Calculated properties

compound & symmetry & case & functional & remark & result \\
\hline
WS₂ & - & PKA on the S sublattice, 2H polytype, bonded to 3 W, 150-atom cell at 0 K, r2SCAN+rVV10 lattice, recoil about 3° off [0001] and 47° from a bonded neighbour, impact parameter 0.2 Å to the S atom 3.1 Å ahead & r2SCAN molecular dynamics & - & highest kinetic energy reached by any atom except the primary knock-on atom after a recoil of 6.91 eV 0.7 eV; highest kinetic energy reached by any atom except the primary knock-on atom after a recoil of 11.9 eV 1.8 eV; highest kinetic energy reached by any atom except the primary knock-on atom after a recoil of 20.6 eV 5.4 eV; highest kinetic energy reached by any atom except the primary knock-on atom after a recoil of 24.8 eV 6.6 eV; highest kinetic energy reached by any atom except the primary knock-on atom after a recoil of 29.7 eV 12.1 eV; highest kinetic energy reached by any atom except the primary knock-on atom after a recoil of 32.6 eV 15.4 eV \\
β-Si₃N₄(0001) surface with 6.0 OH/nm² and 6.0 NH/nm² & - & ordered monolayer of the silanetriol C11H27NO3Si (O-H* + R-Si(OH)3 → O-Si(OH)2R* + H2O, R = 11-aminoundecyl), surface density 2 molecules per nm², 1 in each cell & r2SCAN+rVV10 on rev-vdW-DF2 geometries & not checked against measurements; the silanes aren't cross-linked; the uncoated surface has a lower, rebuilt form & ΔE_rxn per molecule (vs uncoated surface + gas, negative if favourable) -1.62 eV \\
bilayer of GaSe-type GaInS2 (S-Ga-In-S from the bottom) on ZrS2 in AbC AbbA stacking & - & site letters run upward, cations lowercase and anions uppercase, layers constrained to equal in-plane lattice constants & DFT (LDA) & not checked against measurements & energy of the valence band top measured from the vacuum level above -6.625 eV; conduction-band minimum (CBM) measured from the upper-surface vacuum level -5.920 eV \\
ordered Hf₀.₅Zr₀.₅O₂ & Pc, monoclinic & silicon atom occupying a hafnium lattice site paired with the hydrogen interstitial, polar orthorhombic phase, Hf and Zr in alternate (001) planes, charge 0, spin 1/2, about C1 symmetry, nucleus: Si with 3 O at 1.64 to 1.66 Å, part of the defect and with the most spin & hybrid DFT (HSE06) & this charge is never the stable one; the isotropic part lacks core polarization & smallest-magnitude principal value of the ²⁹Si hyperfine tensor -1030 MHz; ²⁹Si principal hyperfine coupling constant (intermediate in magnitude) -1031 MHz; ²⁹Si HF tensor principal value A_ii (largest in magnitude) -1200 MHz \\
amorphous Ga-Zn-O with Ga:Zn = 2:1 & - & Ga atom (bonded to 4 O at 1.83 to 1.90 Å) (the highest in coupling of 3 such), undefected host, quenched structure no. 6 & r2SCAN with semicore states & such values missed their lab check; a learned potential made the glass & ⁷¹Ga quadrupolar coupling constant C_Q 14.7 MHz \\
Ru(0001), with a quarter layer of O in hcp hollows (2×2) & - & C atom (bonded to H, 2 C and Mo; one of 2 alike) of intact adsorbed Mo(C6H6)2, coverage 0.99 per nm² & r2SCAN ΔSCF on r2SCAN+rVV10 geometries & its lab check passed, but had no case like this; partly dissociated, with a bond stretched by over 18%; at best metastable, as a reacted form is lower; a bond of the surface opens & C 1s binding energy (referenced to the Fermi level, calibrated to one measured line) 283.89 eV \\
amorphous In-Zn oxide (In:Zn = 2:1) & - & O atom (bonded to 3 In; 3.66 Å from the defect) at interstitial H (charge +1; as a hydroxyl; nearest metals In at 2.7 Å, In at 2.8 Å, Zn at 2.8 Å, In at 2.9 Å and In at 3.1 Å) & LAK on r2SCAN geometries & such values missed their lab check; a learned potential made the glass & ¹⁷O quadrupole coupling constant (C_Q) 3.73 MHz \\
orthorhombic HfO₂ & Pca2₁, orthorhombic & lanthanum atom occupying a hafnium lattice site paired with the hydrogen interstitial, charge +1, spin 1/2, about C1 symmetry, nucleus: O with 3 Hf at 2.03 to 2.15 Å, 4.54 Å from the atom with the most spin & hybrid DFT (HSE06) & a lower, rearranged state exists; the electron may be partly the host's own & p-orbital spin population in the atom's PAW sphere 0.018 electrons \\